r²SCAN on r²SCAN+rVV10 geometries gives a C atom (bonded to 3 H and O; one of 3 alike) of intact adsorbed PO(OMe)3 on bare Cu(111) surface (θ = 1.14 nm⁻²) a Bader charge on C in the ground state of 0.40 e.
r²SCAN on r²SCAN+rVV10 geometries predicts that a C atom (bonded to O and W, and to 2 Ta of the surface; one of 2 alike) of intact adsorbed W(CO)6 on clean, distorted cubic TaN(100) surface (θ = 0.65 nm⁻²) (remark: the thin slab distorts; the surface is metastable, as it has a lower form; a lower magnetic state wasn't used) has a Bader charge on C in the ground state of 0.15 e, an atoms-in-molecules (AIM) charge on C with the core vacancy present and its charge counted of -0.50 e and a number of electrons gained by the adsorbate on core-hole formation from Bader analysis, which overestimates the charge transfer of 1.09.